PET-OMat-S (machine-learned potential) run on wurtzite boron phosphide(10-10) slab, 5.5 Å thin film finished: surface energy = 1.48 J/m²